compound, space group, system, functional, remark, result
wurtzite GaN, P63mc, "Ca on Ga's site next to Mg on Ga's site, charge -1, spin 1/2, about Cs symmetry, nucleus: Ga with 4 N at 1.93 to 1.95 Å, 4.65 Å from the atom with the most spin, mean of 2 alike", hybrid DFT (HSE06), the isotropic part lacks core polarization, A_iso(⁶⁹Ga) -0.10 MHz; ⁶⁹Ga anisotropic hyperfine parameter b (A∥ = a + 2b) 2.51 MHz
Au diffusion along the Σ5 (310)[001] symmetric tilt grain boundary in fcc Rh, -, -, DFT-PBEsol, the same calculation in r2SCAN missed its lab check, "relative energy of substitutional Au, referenced to the most stable Au state there 0.00 eV; relative energy of the substitutional Au–vacancy pair on Rh sites, referenced to the most stable Au state there 1.19 eV; ΔE of the Au interstitial or interstitialcy vs. the most stable Au configuration there 1.11 eV"
reaction Rh(CH2CHCH2)(CO)2* → Rh(CO)2* + CH2CHCH2* on Si-terminated MnP-type RhSi(011) (axes b < a < c) precovered with 20.2 Rh per nm², -, cell cross-section 1.58 nm^2, rev-vdW-DF2, this method missed its lab check on clean surfaces' barriers; the surface itself rearranges, "apparent activation energy relative to the gas-phase reactant -4.37 eV; TS energy shift, covered minus clean surface, gas-referenced -1.69 eV"
NiCl2 adsorbed on Ni/Si-terminated NiSi(111) precovered with 2.6 H per nm², -, 1.16 nm² cell, rev-vdW-DF2, "this method missed its lab check on clean surfaces; the layer rearranges into a higher form than its reference, and a lower one may exist; it may split as it lands", "surface binding energy of the adsorbate, Eb (negative if bound) -4.00 eV; change in adsorbate binding energy from the clean surface (positive = weakened, negative = strengthened) 0.14 eV"
Cu, "Fm-3m, #225", "ordered substitutional alloy with Au occupying 1/16 of the Cu sites, neutral Cu15Au cell of space group Im-3m, uniaxial tension along [110], other stress components relaxed", DFT (r2SCAN), -, "σ_true (tension, ε = 10%) 4.21 GPa"
C2H6 adsorbate on the clean (111) surface of aluminum, -, "intact molecule, surface coverage 0.91 nm^-2", r²SCAN+rVV10, some Bader basins are ill defined, net Bader charge of the adsorbate -0.04 e
monoclinic HfO2, -, "Ba–vacancy defect pair (Ba_Hf–V_O), net charge +1, electron spin 1/2, host O site with 3 bonds to Hf averaging 2.08 Å, symmetry close to C1", r²SCAN on HSE06 geometries, this charge is never the stable one, total net spin on barium atoms 0.03 electrons; total net spin on hafnium atoms -0.03 electrons; total net spin on oxygen atoms 1.00 electrons
gas-phase ligand exchange MoHCp(CO)3 + SiH2Cl2 → MoCpCl(CO)3 + SiH3Cl, -, -, ωB97X-D3(BJ), -, newly formed Mo–Cl bond distance in product 1 2.48 angstrom; MBO of the newly formed Mo–Cl bond in product 1 0.94; net atomic charge of Mo in the first product by Hirshfeld partitioning 0.35 e; new Si–H bond length in the second product 1.48 angstrom; Mayer bond order (MBO) of the newly formed Si–H bond in the second product 0.95; Hirshfeld partial charge q(Si) in the second product 0.34 e
beta-Ga2O3, "C2/m, #12", "N–Zr defect pair (N_O–Zr_Ga), ground-state configuration in each charge state", hybrid DFT (HSE06), the pair may not be bound; the supercell may bias an open shell's anisotropy; not checked against measurements, "∂E^f/∂ε_biax, (001) plane, tensile ε > 0, q = +1, EF = VBM -221 meV/%; slope of defect formation energy vs. tensile strain, uniaxial stress along [100], charge +1, Fermi level at the valence band edge -56 meV/%"
α-cristobalite SiO2(101) with 4.9 single silanols per nm², -, "band of the wag of NH2 bonded to Mo (mixed with the Mo-N stretch of NH2 bonded to Mo; one mode per cell) at the reacting site after the step O-MoCl4* + NH3 → O-MoCl3(NH2)* + HCl (earlier: MoCl5 binds at O-H and loses Cl as HCl), 1.6 nm² cell", r²SCAN+rVV10, "the product may have lower forms; less sure, as it couples to atoms that were held", weight of the assigned motion in the band 48 %
a-SiO2 with OH:Si = 1:6 (Si36O75H6 cell), -, "reaction Si-OH + H2S → Si-SH + H2O of one molecule with one Si-OH bond, at one 1.61 Å bond picked as typical, with the attacked Si bonded to 4 O, and the leaving O to 1 H and 1 Si at an angle of 120° to the bond, in the product", r²SCAN+rVV10, the glass is a bond-switching model, Bader charge on Si at the site of attack 3.14 e; AIM charge on the sulfur atom from the reactant molecule -0.68 e
Nb4N3, I4/mmm, "F migration by the interstitial mechanism, at rest F takes a site of N and pushes that atom out, in the fastest direction, nearly isotropic, under 1 bar each of HF and H2, as if the solution stayed dilute and no compound formed", r²SCAN+rVV10 + harmonic transition-state theory on rescaled r²SCAN geometries and vibrations, "not checked against measurements; the lowest interstitial has a host atom off its site, which may take a high barrier to reach", base-10 logarithm of the permeability in atoms per meter per second at 100 °C -46.3; base-10 logarithm of the permeability in atoms per meter per second at 400 °C -17.4; base-10 logarithm of the permeability in atoms per meter per second at 800 °C -3.9